Computed values

According to GGA-PBEsol, an isolated sheet of Sn3SO6 has a nearest-neighbor distance averaged over all atoms of 1.856 angstrom, a vertical distance between the top and bottom atoms of 6.521 angstrom, an a-axis lattice constant of 5.524 angstrom, a b-axis length of 6.970 angstrom and a mean radius of the first coordination shell around the tin site of 2.395 angstrom.